DFT results

Formula	System	Method	Remark	Electrode ε2 (lower principal value, matched to film, tensile +) [%]	max. principal electrode strain for lattice matching to the film (tensile > 0) [%]
a shorted capacitor of polar (Pca21) HfO2 (111) between Ru(0001) electrodes	10 cation planes thick, hcp Ru strained to fit the film, abrupt single-domain model, polarization counted from cubic fluorite	r2SCAN+rVV10	not checked against measurements	-0.5	2.1